Calculated properties

Compound, Space group, Method, Remark, Excess enthalpy over a mechanical mixture of P3̄m1 Hf₃Pt₂ and P3̄m1 In₃Pt₂ [meV atom⁻¹]
HfIn₂Pt₂, "C2/m, no. 12", vdW-DF2, doubtful: it includes the strain energy of another functional's geometry, -63.97